DFT results

compound	space group	system	functional	remark	result
Cl3FRb2V	Immm	uniaxially strained by +2.4% along [001], zero transverse strain	PBE0-1/3	not the ground state	computed band-gap energy 5.19 eV
Li6PO5F	F-43m	-	HSE	-	computed direct band gap 7.187 eV
As2STeSe	P2/m	-	r²SCAN	doubtful: it includes the strain energy of another functional's geometry	formation energy per atom -0.06 eV per atom
Cd3Si2Sn2Sr2Zn	C2	-	DFT-LDA	-	density of states within about 0.2 eV of the Fermi energy 0.277 states/eV per atom
Zr3TaV4Ge4	I4mm	-	r²SCAN	-	V/N 16.4 A^3/atom
C6Mn2P6Ru	P-31m	-	HSE	not the ground state	formation energy per atom 0.99 eV per atom
ordered Sn0.25Ge0.125Si0.625	P-42m	-	HSE	-	formation energy per atom 0.12 eV per atom
intermetallic Mo6PtAg	Pm-3	-	vdW-DF-C09	-	density of states within about 0.2 eV of the Fermi energy 0.874 states/eV per atom